DFT results

a Si dangling bond (backed by two C and one N) near the interface of nitrided SiO2 on 4H-SiC(11-20) (0.6 Å into the 4H-SiC from interface 2, total charge 0, reaction: Si-H + H2O → Si-OH + H2) was studied in HSE06 (remark: one path at one site in one model; an end point may not be fully relaxed; not checked against measurements), where its energy of the initial state relative to the neutral passivated site alone and H2O in the gas equals 1.39 eV, its energy of the transition state relative to the neutral passivated site alone and H2O in the gas equals 1.94 eV and its energy of the final state relative to the neutral passivated site alone and H2O in the gas equals -0.53 eV. A Si dangling bond (backed by three Si, a model of the Pb1 centre) near the interface of SiO₂ on (001) silicon (0.6 Å into the Si from interface 2, total charge 0, reaction: Si-H + H2O → Si-OH + H2) was studied in r2SCAN+rVV10 (remark: one path at one site in one model; not checked against measurements), where its energy of the initial state relative to the neutral passivated site alone and H2O in the gas equals -0.24 eV and its energy of the transition state relative to the neutral passivated site alone and H2O in the gas equals 1.26 eV. silicon dangling bond backed by one germanium, one oxygen and one silicon atom near the interface of HfO₂/SiO₂ on Si₀.₇₅Ge₀.₂₅(001) strained to the silicon lattice (0.6 Å into the Si0.75Ge0.25 from interface 1, the upper (001) face of Si0.75Ge0.25 against SiO2, total charge 0, reaction: Si-F + H2O → Si-OH + HF) was studied in HISS (remark: one path at one site in one model; the molecule starts bonded to another atom; not checked against measurements), where its energy of the initial state relative to the neutral passivated site alone and H2O in the gas equals -1.59 eV. A Si dangling bond (backed by two Si and one Ge, a centre of the Pb family) near the interface of SiO2 on Si0.75Ge0.25(001) strained to Si (0.9 Å into the Si0.75Ge0.25 from interface 1, total charge 0, reaction: Si-Cl + H2O → Si-OH + HCl) was studied in HISS (remark: one path at one site in one model; not checked against measurements), where its energy of the initial state relative to the neutral passivated site alone and H2O in the gas equals 0.28 eV, its energy of the transition state relative to the neutral passivated site alone and H2O in the gas equals 1.00 eV and its energy of the final state relative to the neutral passivated site alone and H2O in the gas equals 0.73 eV.